Simulation summary

At the HSE06 level, the neutral V<sub>Pt</sub> defect (next to 4 Si, 1 Ti and 3 Zr) in rhombohedral ZrTiPt<sub>2</sub>Si<sub>2</sub> (R3m) (24-atom simulation cell) shows a calculated widest gap near the Fermi level of 1.010 eV and a calculated gap between filled and empty levels of 1.010 eV.
According to WC, rhombohedral Cd<sub>3</sub>ZnSe<sub>3</sub>Te (R3m) has a calculated widest gap near the Fermi level of 0.428 eV and a calculated gap between filled and empty levels of 0.428 eV.
At the HSE12 level, a sheet of Sc<sub>2</sub>CF<sub>2</sub> shows a calculated widest gap near the Fermi level of 2.175 eV and a calculated gap between filled and empty levels of 2.175 eV.
According to WC, the Sn<sub>Bi</sub> defect (site 1 of 2) in orthorhombic BiO<sub>2</sub> (Pnna) (site fraction 1/16) has a calculated widest gap near the Fermi level of 0.869 eV and a calculated gap between filled and empty levels of 0.000 eV. Measurements on undoped BiO2 (monoclinic, C2/c) find an optical gap of 2.0 eV (powder, UV-Vis diffuse reflectance).
At the PBEsol level, the neutral V<sub>Al</sub> defect (site 2 of 3) in monoclinic ordered In<sub>0.4</sub>Al<sub>0.6</sub>P (Cm) (30-atom simulation cell) (remark: doubtful: the moment doesn't fit the electron count, so bands are partly filled on this k-mesh) shows a calculated widest gap near the Fermi level of 1.097 eV and a calculated gap between filled and empty levels of 0.000 eV.
According to DSH, delafossite CuInO<sub>2</sub> has a calculated widest gap near the Fermi level of 2.252 eV and a calculated gap between filled and empty levels of 2.252 eV.
At the mBJ level, the Al<sub>Ge</sub> defect (site 6 of 6) in monoclinic Ge<sub>11</sub>C (C2) (site fraction 1/22) shows a calculated widest gap near the Fermi level of 0.395 eV and a calculated gap between filled and empty levels of 0.000 eV.
According to HSE06, the Ba<sub>Cs</sub> defect in tetragonal CsCl<sub>2</sub> (I4/mmm) (site fraction 1/10) has a calculated widest gap near the Fermi level of 2.307 eV, a calculated gap between filled and empty levels of 2.307 eV, a net spin moment of the cell of 1 μB and a largest spin moment on one atom of 0.456 μB.